We ran r²SCAN+rVV10 on the reaction Si-Si + NH3 → Si-NH2 + H-Si of one molecule with one Si-Si bond in x = 1.75 composition of a-SiOₓ modeled by Si₄₀O₇₀ (at one 2.37 Å bond picked for a low transition state, with the attacked Si bonded to 3 O and 1 Si, and the leaving Si to 3 O and 1 Si at angles of 107°, 110° and 112° to the bond, with the molecule beside it, before it reacts) (remark: the glass is a bond-switching model) and found that its separation between the attacked Si and the departing Si is 2.36 Å, its interatomic distance from the attacked Si center to the N of the reacting molecule is 2.45 Å, its d(N_molecule–H_transferred) is 1.02 Å and its distance d(Si–H) between the leaving and transferred atoms is 3.64 Å.
When the reaction Si-Si + HBr → Si-Br + H-Si of one molecule with one Si-Si bond in a-SiC:H with 42 at.% H (modeled as Si₄₀C₄₄H₆₀) (at one 2.39 Å bond picked for a low transition state, for a low product and as typical, with the attacked Si bonded to 2 C and 2 Si, and the leaving Si to 1 H, 2 C and 1 Si at angles of 98°, 116° and 116° to the bond, with the molecule beside it, before it reacts) is calculated with r²SCAN+rVV10 (remark: the glass is a bond-switching model), the separation between the attacked Si and the departing Si is 2.38 Å, the interatomic distance from the attacked Si center to the Br of the reacting molecule is 4.91 Å, the d(Br_molecule–H_transferred) is 1.48 Å and the distance d(Si–H) between the leaving and transferred atoms is 6.24 Å.